{"formula": "monoclinic tungsten diarsenide (WAs₂)", "sg": "C2/m, monoclinic", "case": "(001) biaxial strain, ε = +1.6%", "xc": "PET-OMAD-S (machine-learned potential)", "energy relative to the unstrained cell [meV/atom]": 5.915, "mean in-plane stress, positive in tension [GPa]": 3.437}
{"formula": "hexagonal chromous sulfide (CrS)", "sg": "P6₃/mmc, hexagonal", "xc": "PBEsol+DMFT", "remark": "not the ground state", "largest lasting moment of a d shell in the paramagnet [μB]": 3.864, "largest instantaneous moment of a d shell [μB]": 4.011}
{"formula": "Pb7STe6", "sg": "R-3m", "case": "at 8 GPa", "xc": "MACE-MPA-0 (machine-learned potential)", "volume [Å³ per atom]": 29.6}
{"formula": "trigonal germanium carbide (GeC)", "sg": "P3m1, trigonal", "case": "under 5 GPa pressure", "xc": "GGA-PBEsol", "lowest optical phonon at the zone centre (negative if imaginary) [cm⁻¹]": 101.5}
{"formula": "orthorhombic BaZn₂Si", "sg": "Cmcm, orthorhombic", "xc": "HSE06 hybrid DFT", "remark": "without LO-TO splitting", "highest zone-center phonon [cm⁻¹]": 274}
{"formula": "monoclinic Cd₆S₂SeTe₃", "sg": "Cm, monoclinic", "case": "(001) biaxial strain, ε = -2%", "xc": "mTASK", "calculated smallest direct gap [eV]": 1.798}
{"formula": "trigonal Ir₂Co₇Ni", "sg": "P3m1, trigonal", "case": "under 5 GPa pressure", "xc": "GGA-PBEsol", "density of states within about 0.2 eV of the Fermi level [states/eV per atom]": 1.093, "spin polarisation near the Fermi level [%]": -16.61, "largest spin moment on one atom [μB]": 1.669}
{"formula": "Y4Co4InGa", "sg": "C2", "case": "spins ferromagnetic", "xc": "GGA-PBEsol", "formation energy [eV per atom]": -0.38}
{"formula": "rhombohedral SrPbLa₂CoTe₂O₁₂", "sg": "R3, rhombohedral", "xc": "MACE-MPA-0 (machine-learned potential)", "lowest optical phonon at the zone centre (negative if imaginary) [cm⁻¹]": 56.04}
{"formula": "monoclinic Cs₂NiIClBr₂", "sg": "Pm, monoclinic", "xc": "GGA-PBEsol", "elastic Debye temperature [K]": 119.6}
{"formula": "rhombohedral Mg₂Lu₂Pt₃", "sg": "R-3m, rhombohedral", "xc": "LAK", "remark": "doubtful: it includes the strain energy of another functional's geometry", "formation energy [eV per atom]": -1.07}
{"formula": "orthorhombic HfZrSe₁₀", "sg": "Amm2, orthorhombic", "xc": "r2SCAN+D3(BJ)", "longest distance from Hf to its first shell of neighbours [Å]": 2.746}